Calculated properties

| Formula | Symmetry | Method | Result |
|---|---|---|---|
| CsRb2Cu2Cl6 | #12 | r²SCAN+U+rVV10 | mean Cs Bader volume 37.5 Å³; mean Rb Bader volume 27.4 Å³; mean Cu Bader volume 14.5 Å³; mean Cl Bader volume 33.5 Å³ |
| TlZrH2Cl8 | #12 | r²SCAN+rVV10 | D(EF) with spin-orbit interaction 0.13 per eV per atom |
| LaMg2CuAu4 | R-3m | DFT (r2SCAN) | ε2^inter(0.5 eV) 49; ε2^inter(0.75 eV) 27; ε2^inter(1 eV) 33; ε2^inter(1.25 eV) 45; ε2^inter(1.5 eV) 36; ε2^inter(2 eV) 15 |
| Ca2TaN3 | Cmce | DFT (r2SCAN) | energy spacing of the two uppermost valence bands 0.15 eV |
| Li9Ge4 | #63 | DFT (r2SCAN) | formation energy from the elements -0.38 eV atom⁻¹ |
| MnFe(BO3)2 | #2 | r²SCAN+U | average manganese spin moment with its induced spin polarisation included 4 Bohr magnetons; average iron spin moment with its induced spin polarisation included 5 Bohr magnetons |
| Sr2MgGa2 | #12 | DFT (r2SCAN) | reflectance trough wavelength 500 nm; dip reflectivity R_dip 51 % |
| Y2RhGeSi | #12 | DFT (r2SCAN) | Y 4d projected DOS at the Fermi level (states/eV per Y atom) 0.55; Rh 4d projected DOS at the Fermi level (states/eV per Rh atom) 0.45; Ge 4s projected DOS at the Fermi level (states/eV per Ge atom) 0.013; Ge 4p projected DOS at the Fermi level (states/eV per Ge atom) 0.18; Si 3p projected DOS at the Fermi level (states/eV per Si atom) 0.26 |
| Sr2NiRh3Sn4 | P-4m2 | DFT (r2SCAN) | density of states at the Fermi level 0.67 per eV per atom |
| C2H6N3O4PS | #9 | r²SCAN+rVV10 | Vzz at the P nucleus -2.83 ×10²¹ V/m²; quadrupole asymmetry parameter for phosphorus 0.88; Vzz at the S nucleus 18.3 ×10²¹ V/m²; quadrupole asymmetry parameter for sulfur 0.70; magnitude of the S quadrupole coupling constant 30.7 MHz; highest-frequency S NQR line 16.6 MHz |
| SrCu2(SeO3)2Cl2 | #4 | hybrid DFT (HSE06) | size of the largest magnetic moment inside any copper atomic sphere 0.75 Bohr magnetons |
| Ba8Bi5Br | #82 | r²SCAN+rVV10 | Ba 5p orbital occupancy per atom 6.0; centroid of the occupied Ba 5p PDOS (E_VBM = 0) -13.74 eV; Bi 6s orbital occupancy per atom 1.8; centroid of the occupied Bi 6s PDOS (E_VBM = 0) -9.47 eV; Bi 6p orbital occupancy per atom 5.0; centroid of the occupied Bi 6p PDOS (E_VBM = 0) -0.99 eV |